First-principles data

At the PBEsol on HSE06 geometries level, a defect pair of O-site C and Hf-site Ti in ZrHfO4 in Pc, #7 (polar orthorhombic phase, Hf and Zr in alternate (001) planes, charge -1, spin 1/2, on the O site with 2 Hf and 1 Zr at a mean 2.11 Å, about C1 symmetry, nucleus: Ti with 1 C at 1.90 Å and 6 O at 2.06 to 2.42 Å, part of the defect, 1.9 Å from the atom with the most spin) (remark: this charge is never the stable one) shows an integrated spin magnetization in the atom's Voronoi volume of 0.116 electrons.

At the r²SCAN level, an O atom (bonded to 4 In; 3.40 Å from the defect) at an O vacancy (charge +2; the missing O was bonded to 4 In; nearest metals In at 2.2 Å, In at 2.6 Å, In at 2.7 Å, In at 2.8 Å and In at 3.6 Å) in amorphous In2O3 (remark: not checked against measurements; a learned potential made the glass; includes a lasting rearrangement of the glass; without the cell's charged background, about 0.2 eV higher per unit of positive charge; with the core hole its sign may differ) shows a ΔE_B(O 1s, initial state) with respect to the pristine-film O average of -0.21 eV and a defect-induced initial-state shift in the O 1s binding energy of the same atom of -0.20 eV.

According to PBEsol ΔSCF on r2SCAN+rVV10 geometries, an O atom (in O4Ru; bonded to Ru) of reacted RuO4 (split into O3Ru (on Ga and N) and O (on Ga)) on bare GaN(10-10) (coverage 1.01 per nm²) (remark: its lab check passed, but had no case like this; other products may be lower; less sure, as electrons probably drifted into a level that the hole pulls down) has an E_B(O 1s) (adsorbate-free surface E_vac = 0, calibrated to one experimental line) of 535.46 eV.

According to r2SCAN-D4//ωB97X-D3(BJ), the gas-phase dissociative ionization e⁻ + Mn(OH)(acac) → Mn(acac) + OH⁺ + 2 e⁻ (acac: acetylacetonato) (remark: not checked against measurements) has a 0 K thermochemical threshold energy of 17.23 eV.

At the harmonic transition-state theory on rev-vdW-DF2 level, Hhfac(ads) → hfac(ads) + H(ads) on Ir(100) (Hhfac: hexafluoroacetylacetone (enol), hfac: hexafluoroacetylacetonate) (remark: this method missed its lab check on barriers) shows a log10 of the forward rate coefficient in s⁻¹ at 200 °C of 6.1, a log10 of the forward rate coefficient in s⁻¹ at 300 °C of 7.4, a log10 of the forward rate coefficient in s⁻¹ at 400 °C of 8.3, a 300 °C reverse rate constant per site at unit coverages, log10(k/s⁻¹) of 4.7 and a reactive sticking coefficient at 300 °C (log10) of 0.0.

According to LDA on rescaled PBEsol geometries, TiN(3 3 1) surface in Fm-3m, #225 (stepped surface vicinal to Ti-ended (111), unreconstructed, first excited edge termination in PBEsol at mid-range μ, 2-fold coordinated Ti as least-coordinated atom, 0.33 fewer N atoms per period than bulk and terraces) (remark: not checked against measurements) has a surface formation energy (chemical potentials midway between the pure elements' limits) of 4.75 J m-2.

According to r2SCAN+rVV10, the reaction Sb(CH3)3(g) → Sb(CH3)2* + CH3* (dissociative adsorption) at two atoms of one trimer (bare As and bare As) on bare InAs(111)B surface in its (2×2) phase (1.92 nm² surface cell) (remark: not checked against measurements; other bonds change too) has an energy change on going from the separated reactants to the product of 0.10 eV.

According to RPBE, one adsorbed W atom on a (111)-oriented Ag substrate compressed by 3% along both in-plane directions (remark: the same calculation in r2SCAN+rVV10 missed its lab check on metal adatoms) has an adatom adsorption energy E_ads (gas-phase atom as zero, negative if bound) of -1.752 eV.

At the r²SCAN level, an O atom (bonded to 3 In and 1 Zn at 2.13 to 2.23 Å) in amorphous In-Ga-Zn oxide (In:Ga:Zn = 2:3:1) (defect-free, quenched sample 5) (remark: such values missed their lab check; a learned potential made the glass) shows a ¹⁷O quadrupole coupling constant (C_Q) of 2.67 MHz and an asymmetry parameter η of the electric field gradient tensor of 0.27.

At the rev-vdW-DF2 level, the band of the umbrella of CH3 bonded to C (2 modes per cell) at the reacting site after the step O-H* + GaEt3 → O-GaEt2* + C2H6 on hydroxylated m-HfO2(-111) with 2.3 terminal and 2.3 bridging OH groups per nm² (cell area 1.3 nm²) (remark: such values missed their lab check in r2SCAN+rVV10; the product may have lower forms) shows an ω_harm (intensity-weighted mean) of 1352 cm⁻¹.

According to HSE06 on r2SCAN+rVV10 geometries, polar orthorhombic (Pca21) ZrO2 with V on 6.25% of the cation sites and N on 3.12% of the anion sites (stress-free, one quasi-random Zr30V2O62N2 cell, uniform polarization reversal with the polar and spacer layers swapping roles) has a calculated band-gap energy (at the transition state) of 3.91 eV.

At the rev-vdW-DF2 level, the band of the skeletal bend at Al bonded to C and three O (the lower in wavenumber of 2 such; 2 modes per cell) at the reacting site before the step O-AlMe(OiPr)* + H2O → O-Al(OH)(OiPr)* + CH4 (earlier: AlMe2(OiPr) monomer binds at O-H and loses Me as CH4) on a-InGaZnO4 with 6.9 surface OH sites per nm² (cell area 1.2 nm²) (remark: not checked against measurements; one small patch, and a learned potential made the glass) shows an out-of-plane IR intensity per cell of 10 km/mol.

According to HSE06 on r2SCAN geometries, an O atom (bonded to 2 In and 1 Zn; 3.64 Å from the defect) at an O vacancy holding one H (charge +1; as H on metal; the missing O was bonded to 1 In and 3 Zn; nearest metals Zn at 1.9 Å, Zn at 2.0 Å, In at 2.3 Å, Zn at 2.6 Å and Zn at 3.4 Å) in non-crystalline In-Zn oxide of metal composition In:Zn = 1:2 (remark: such values missed their lab check; a learned potential made the glass) has a ¹⁷O quadrupole coupling constant (C_Q) of 4.73 MHz.

At the rev-vdW-DF2 level, the band of the antisymmetric Si-C stretch of CH3 bonded to Si (mixed with the rock of CH3 bonded to Si; one mode per cell) at the reacting site after the step SiMe3(NMe2) → SiMe3* + NMe2* on clean β-Ga2O3(010) surface (cell area 1.4 nm²) (remark: the product may have lower forms) shows a mean bond distance of the stretching bonds of 1.878 angstrom.

According to r²SCAN, an Ir interstitial in α-Al2O3 (charge +1, atom: O with 4 Al at 1.85 to 2.40 Å and 1 Ir at 2.01 Å, 2.0 Å from the defect) has a QTAIM atomic charge of O in the ground state of -1.47 e and a Bader charge difference Δq of O (defective minus pristine crystal) of 0.20 e.

At the RPBE//r2SCAN+rVV10 level, the reaction Al* + 3 F* + iPrOH(g) → AlF2(OiPr)(g) + HF(g) at the added Al atom (originally bonded to 5 F) on α-AlF3(01-12) decorated with a single added AlF3 unit (1.92 nm² surface cell) (remark: r2SCAN+rVV10 missed its lab check on which materials etch) shows an energy change of the overall reaction per etched atom of 2.35 eV.